When Mg₂TaN₃ (Cmc2₁) is calculated with HSE06 hybrid DFT, the a is 10.12 Å, the lattice constant b is 5.939 Å, the cell parameter along the c axis is 5.252 Å, the D_calc is 5.712 g cm⁻³, the nearest-neighbor distance averaged over all atoms is 1.971 Å and the shortest nearest-neighbor distance is 1.899 Å.

We ran r2SCAN meta-GGA on ScTi₃As₂ (I4mm) and found that its a is 3.742 Å, its cell parameter along the c axis is 14.47 Å, its D_calc is 5.544 g cm⁻³, its nearest-neighbor distance averaged over all atoms is 2.681 Å and its mean separation ⟨d⟩ between arsenic and its 9 closest neighbors is 2.711 Å.

We ran r2SCAN meta-GGA on germanium substituting for arsenic (Ge_As) (site 1 of 4) in InAl₅P₂As₄ (P1) (1 in 8) and found that its a is 3.973 Å, its lattice constant b is 6.647 Å, its cell parameter along the c axis is 10.63 Å, its avg. dopant–NN distance (4 neighbors) is 2.464 Å and its change in average atomic volume is 0.357 %.

When BeZnSn₂As₄ (I4̄2m) is calculated with r2SCAN meta-GGA, the a is 5.782 Å, the cell parameter along the c axis is 11.37 Å, the D_calc is 5.344 g cm⁻³, the nearest-neighbor distance averaged over all atoms is 2.390 Å and the shortest nearest-neighbor distance is 2.282 Å.